First-principles data

amorphous oxide with a metal composition of In:Ga:Zn = 3:2:1, O atom (bonded to 3 In and 1 Ga; 2.60 Å from the defect) at an O vacancy holding one H (charge +1; as H on metal; the missing O was bonded to 1 In, 2 Ga and 1 Zn; nearest metals Ga at 1.8 Å, In at 2.0 Å, Ga at 2.6 Å, Zn at 3.1 Å and Ga at 3.2 Å)
functional: r²SCAN
remark: not checked against measurements; a learned potential made the glass; without the cell's charged background, about 0.2 eV higher per unit of positive charge; with the core hole its sign may differ
initial-state O 1s core-level shift (CLS) from the mean O binding energy in the defect-free film: 0.61 eV
defect-induced initial-state shift in the O 1s binding energy of the same atom: 0.07 eV

amorphous In-Ga-Zn oxide (In:Ga:Zn = 1:1:2), O atom (bonded to 3 In and 1 Ga; 3.69 Å from the defect) at interstitial H (charge -1; as H on metal; nearest metals Ga at 1.7 Å, Zn at 2.2 Å, In at 2.2 Å, Zn at 2.8 Å and In at 3.1 Å)
functional: r²SCAN
remark: not checked against measurements; a learned potential made the glass; usually not the lowest form at this charge; without the cell's charged background, about 0.2 eV higher per unit of positive charge; with the core hole its sign may differ
initial-state O 1s core-level shift (CLS) from the mean O binding energy in the defect-free film: 0.18 eV
defect-induced initial-state shift in the O 1s binding energy of the same atom: -0.01 eV